Simulation summary

step Rh(CH$_{2}$CHCH$_{2}$)$_{3}$* + H* → Rh(CH$_{2}$CHCH$_{2}$)$_{2}$* + CH$_{3}$CHCH$_{2}$* on Rh(111) with a preadsorbed H coverage of 5.1 nm⁻², 1.57 nm² cell | harmonic transition-state theory on optB88-vdW//rev-vdW-DF2 (remark: the same calculation in rev-vdW-DF2 missed its lab check on clean surfaces' barriers; a lower path, on which other bonds change too, may exist; the path may rise further; only an estimate, as no saddle converged; may be too fast, as any rise to the separated fragments isn't counted) | 200 °C forward rate constant per site at unit coverages, log10(k/s⁻¹): 6.7 | 300 °C forward rate constant per site at unit coverages, log10(k/s⁻¹): 7.6 | 400 °C forward rate constant per site at unit coverages, log10(k/s⁻¹): 8.2
the reaction Ru(CH2CHCHCH2)(CO)3* + O* → Ru(CH2CHCHCH2)(CO)2* + CO2* on Ru(0001) | harmonic transition-state theory on r2SCAN+rVV10//rev-vdW-DF2 (remark: the same calculation in rev-vdW-DF2 missed its lab check on barriers; a ligand is bound by another atom than usual; the saddle is only one stage's, and another may be higher; DFT didn't follow the whole path) | 200 °C forward rate constant per site at unit coverages, log10(k/s⁻¹): -12.6 | 300 °C forward rate constant per site at unit coverages, log10(k/s⁻¹): -8.0 | 400 °C forward rate constant per site at unit coverages, log10(k/s⁻¹): -4.8
I abstraction from adsorbed Al(N(CH$_{3}$)$_{2}$)2I, yielding Al(N(CH$_{3}$)$_{2}$)2* + I*, on the Al-terminated (110) surface of D023 ZrAl$_{3}$ | harmonic transition-state theory on RPBE//rev-vdW-DF2 | log10(k$_{1}$/s⁻¹), forward step, T = 200 °C: 9.7 | log10(k$_{1}$/s⁻¹), forward step, T = 300 °C: 10.2 | log10(k$_{1}$/s⁻¹), forward step, T = 400 °C: 10.6 | log10 of the backward rate constant in site⁻¹ s⁻¹ at 300 °C and unit coverages: 6.2 | log₁₀ of the surface reaction probability per collision from the gas phase at 300 °C: 0.0
the reaction CO* → C* + O* on Mo(110) precovered with 2.3 acac per nm², 1.75 nm² cell, acac: acetylacetonate | harmonic transition-state theory on RPBE//rev-vdW-DF2 (remark: the layer has a lower arrangement that the search missed) | log10(k$_{1}$/s⁻¹), forward step, T = 200 °C: 0.9 | log10(k$_{1}$/s⁻¹), forward step, T = 300 °C: 2.8 | log10(k$_{1}$/s⁻¹), forward step, T = 400 °C: 4.2 | log10 of the backward rate constant in site⁻¹ s⁻¹ at 300 °C and unit coverages: -8.3
reaction AlH(CH3)2* → AlH(CH3)* + CH3* on Al-terminated RuAl(100) precovered with 2.5 acac per nm², 1.61 nm² cell, acac: acetylacetonate | harmonic transition-state theory on RPBE//rev-vdW-DF2 (remark: the layer rearranges into a higher form than its reference, and a lower one may exist) | log10(k$_{1}$/s⁻¹), forward step, T = 200 °C: 1.5 | log10(k$_{1}$/s⁻¹), forward step, T = 300 °C: 3.5 | log10(k$_{1}$/s⁻¹), forward step, T = 400 °C: 4.9 | log10 of the backward rate constant in site⁻¹ s⁻¹ at 300 °C and unit coverages: -2.6 | base-10 logarithm of the reaction probability per incident gas molecule at 300 °C, if not blocked by the layer: -12.0
Mo(C$_{6}$H$_{6}$)$_{2}$* → Mo(C$_{6}$H$_{6}$)* + C$_{6}$H$_{6}$* on tetragonal MoSi$_{2}$(112) (Si-terminated) with 15.7 Si/nm² preadsorbed, 1.65 nm² cell | harmonic transition-state theory on r2SCAN+rVV10//rev-vdW-DF2 (remark: the same calculation in rev-vdW-DF2 missed its lab check on clean surfaces' barriers; the search may have missed a lower arrangement of the layer; the layer is metastable; the path may rise further; only an estimate, as no saddle converged; may be too fast, as any rise to the separated fragments isn't counted) | log10(k$_{1}$/s⁻¹), forward step, T = 200 °C: 8.0 | log10(k$_{1}$/s⁻¹), forward step, T = 300 °C: 8.6 | log10(k$_{1}$/s⁻¹), forward step, T = 400 °C: 9.1 | log₁₀ of the surface reaction probability per collision from the gas phase at 300 °C: 0.0
OCCH$_{2}$CC(O)O* → CCH$_{2}$CC(O)O* + O* on Ir(100) | harmonic transition-state theory on r2SCAN+rVV10//rev-vdW-DF2 (remark: the same calculation in rev-vdW-DF2 missed its lab check on barriers) | log10(k$_{1}$/s⁻¹), forward step, T = 200 °C: 1.8 | log10(k$_{1}$/s⁻¹), forward step, T = 300 °C: 3.6 | log10(k$_{1}$/s⁻¹), forward step, T = 400 °C: 4.8 | log10 of the backward rate constant in site⁻¹ s⁻¹ at 300 °C and unit coverages: 2.5
reaction Al(iPr-amd)Cl* → AlCl* + iPr-amd* on Al-terminated Ni2Al3(10-11), iPr-amd: N,N'-diisopropylacetamidinate | harmonic transition-state theory on rev-vdW-DF2 (remark: this method missed its lab check on barriers) | log10(k$_{1}$/s⁻¹), forward step, T = 200 °C: 1.1 | log10(k$_{1}$/s⁻¹), forward step, T = 300 °C: 3.4 | log10(k$_{1}$/s⁻¹), forward step, T = 400 °C: 5.0 | log10 of the backward rate constant in site⁻¹ s⁻¹ at 300 °C and unit coverages: 1.1
reaction HfNCl* + H* → HfN* + HCl* on Hf/N-terminated HfN(100) | harmonic transition-state theory on RPBE//rev-vdW-DF2 (remark: freeing the products takes more than this barrier; the path's real top is probably higher; only an estimate, as no saddle converged; a reactant or product has no intact minimum) | 200 °C forward rate constant per site at unit coverages, log10(k/s⁻¹): -17.2 | 300 °C forward rate constant per site at unit coverages, log10(k/s⁻¹): -11.7 | 400 °C forward rate constant per site at unit coverages, log10(k/s⁻¹): -7.8
the reaction Al(CH3CH(CH2)CH3)* + H* → Al* + CH3CH(CH3)CH3* on Al-terminated NiAl(100) | harmonic transition-state theory on rev-vdW-DF2 (remark: this method missed its lab check on barriers) | 200 °C forward rate constant per site at unit coverages, log10(k/s⁻¹): -6.6 | 300 °C forward rate constant per site at unit coverages, log10(k/s⁻¹): -3.2 | 400 °C forward rate constant per site at unit coverages, log10(k/s⁻¹): -0.8 | log10 of the backward rate constant in site⁻¹ s⁻¹ at 300 °C and unit coverages: -0.7
reaction AlH2(iPr-amd)* → AlH2* + iPr-amd* on Al/Cu-terminated θ-CuAl2(101), iPr-amd: N,N'-diisopropylacetamidinate | harmonic transition-state theory on optB88-vdW//rev-vdW-DF2 (remark: the same calculation in rev-vdW-DF2 missed its lab check on barriers) | log10(k$_{1}$/s⁻¹), forward step, T = 200 °C: 1.4 | log10(k$_{1}$/s⁻¹), forward step, T = 300 °C: 3.3 | log10(k$_{1}$/s⁻¹), forward step, T = 400 °C: 4.6 | log10 of the backward rate constant in site⁻¹ s⁻¹ at 300 °C and unit coverages: 4.0 | log₁₀ of the surface reaction probability per collision from the gas phase at 300 °C: -3.9